1. zinc-blende GaP [F-43m], Te on P's site next to Zn on Ga's site: r2SCAN pairing energy for Te$_{P}^{•}$ + Zn$_{Ga}$′ ⇌ (Te$_{P}$-Zn$_{Ga}$)$^{×}$ (positive if bound) 0.53 eV
2. indium phosphide (InP), O at the P position: r2SCAN (remark: at or just beyond a band edge in HSE06) (1-/0) thermodynamic transition level above the valence band edge 1.14 eV
3. AgAlTeS [Cc], (110) surface, ending in S over Al, from the bulk band edges: r²SCAN+rVV10 electron affinity 3.88 eV
4. hafnium disulfide (HfS$_2$) [R$\bar{3}$m], native Hf interstitial, Δμ at the growth limit of lowest defect ΔH$_f$: r²SCAN+rVV10 with HSE06 band edges (remark: further charges may be stable) formation energy with the Fermi level at midgap -3.73 eV
5. K4GeO4 [P-1], (101) surface, ending in K over K and 2 O: r2SCAN surface energy σ 0.33 J/m^2
6. Al$_6$Fe [Cmcm], dilute Ru dopant: r2SCAN (remark: it replaces Fe) ΔH$_{soln}$ (at solute saturation) 0.01 eV, solute misfit volume 5.9 Å³ per solute atom
7. MgZn3Se4 [I-42m], self-trapped electron: r2SCAN (remark: no self-trapped carrier was found) trapping energy E$_{trap}$ 0.00 eV
8. Y$_2$OS$_2$ [P2$_1$/c], antisite S on the O sublattice: HSE06 (0/2+) thermodynamic transition level above the valence band edge 0.74 eV, (0/2+) thermodynamic transition level below the conduction band edge 2.84 eV
9. In$_2$C$_3$N$_6$ [R$\bar{3}$c], native N interstitial, at the chemical potentials of the host's decomposition phases: r²SCAN with HSE06 band edges (remark: further charges may be stable) formation energy with the Fermi level at midgap 3.59 eV
10. Sc$_4$GeS$_3$ [I4/mmm]: r2SCAN shortest Sc–Ge distance 2.63 Å, shortest Sc–S distance 2.64 Å
11. Ca2Au [Pnma], (101) surface, ending in CaAu over Ca: r2SCAN surface energy σ 0.67 J/m^2
12. monoclinic ZrO2 [P21/c], vacancy of O next to a vacancy of Zr: r2SCAN (remark: the host may rearrange around v_O–v_Zr(+2); a lower state of v_O–v_Zr(+2) may be missing; the host may rearrange around v_O–v_Zr(+1)) (1+/2+) thermodynamic transition level above the valence band edge 0.20 eV
13. ordered GeSe$_{0.25}$S$_{0.75}$ [P$\bar{1}$], F at the Se position: DD-RSH-CAM (remark: further charges may be stable) (1-/1+) thermodynamic transition level above the valence band edge 1.13 eV, (1-/1+) thermodynamic transition level below the conduction band edge 0.49 eV
14. beta-sodium gallate, native Na interstitial: r²SCAN with HSE06 band edges (0/1+) thermodynamic transition level above the valence band edge 4.53 eV, (0/1+) thermodynamic transition level below the conduction band edge 0.13 eV
15. full-Heusler MnRu$_2$Si (110), MnRu2Si-terminated, with MnRu2Si beneath: r2SCAN mean tensile surface stress (τ$_{11}$ + τ$_{22}$)/2 3.2 N/m
16. Sn$_2$SbTe [R3m]: r²SCAN+rVV10 density of states at the Fermi level with spin-orbit coupling 0.50 per eV per atom